First-principles data

formula; symmetry; theory; largest shear thickness coupling k2 [%]; largest clamped film e31f [C/m²]; largest harvesting figure [GPa]
Ba5P2O2; Ima2; r²SCAN+rVV10 and r²SCAN; 9.3; 0.98; 4.8
AlGaCu2S4; I-4; r²SCAN; 0.3; 0.12; 0.2
ZnCa2AsP; Cmc21; r²SCAN; 8.3; 0.90; 5.4
huntite-type cerium scandium borate; -; r²SCAN+U and HSE06; 12.4; 1.52; 19.3
In2Zn2S5; P63mc; r²SCAN+rVV10 and r²SCAN; 3.2; 0.27; 0.58
Sr3CaSn4O12; Pm; r²SCAN; 0.2; 0.23; 0.39
Na5Nd4Ge4O16F; I-4; r²SCAN; 0.4; 0.23; 0.4
SrLa3MgAlO8; Amm2; r²SCAN; 0.7; 0.57; 1.3
InPSe3S; P1; r²SCAN+rVV10 and r²SCAN; 1.3; 0.24; 0.62
Ca2GeSiN4; I-4; r²SCAN; 27.7; 3.38; 66.6
ScSnO2F; P4mm; r²SCAN; 19.2; 1.60; 21.9
InCd2AgS4; I-42m; r²SCAN+rVV10 and r²SCAN; 6.6; 0.41; 2.0
BeZnSe2; I-42d; r²SCAN; 0.2; 0.11; 0.2
ZrGaSbO6; P42nm; r²SCAN; 1.0; 0.53; 1.8
MnTiV2O6; P1; r²SCAN+U and HSE06; 14.5; 1.86; 20.1
Cs2LiPO4; Cmc21; r²SCAN; 0.4; 0.08; 0.08
Be3Cd4Si3O12Se; P-43n; r²SCAN; 1.1; 0.22; 0.72
Mg2TeSe; I-42d; r²SCAN+rVV10 and r²SCAN; 2.8; 0.21; 0.7
luzonite-type Ga3InN4; -; r²SCAN; 1.5; 0.44; 2.0
Sr2YNi2AlO7; Ima2; r²SCAN+U and HSE06; 0.9; 0.50; 1.7
Ga2Ba2SiO7; P21; r²SCAN; 0.6; 0.18; 0.41
Al2Ca4Si2O11; C2; r²SCAN; 0.9; 0.43; 1.2
Ba3As2P; P-62m; r²SCAN+rVV10 and r²SCAN; 0.1; 0.07; 0.05
Ni4Hf3Sb4; I-42m; r²SCAN; 0.0; 0.06; 0.02
IrZn2MgO6; R3; r²SCAN and HSE06; 4.3; 1.14; 7.2
Cd4HgSe5; R3m; r²SCAN+rVV10 and r²SCAN; 2.6; 0.30; 0.8
TaMnZn2O6; P1; r²SCAN+U and HSE06; 4.0; 1.57; 7.9
InPS4; I-4; r²SCAN; 2.1; 0.31; 1.0
Y13Lu3O24; P1; r²SCAN; 0.0; 0.02; 0
Mn4Be3Ge3O12Se; P-43n; r²SCAN+U and HSE06; 0.5; 0.14; 0.32
Y3MnGaS7; P63; r²SCAN and HSE06; 4.1; 0.49; 1.7
AlLu3O6; Cmc21; r²SCAN; 2.2; 0.49; 2.1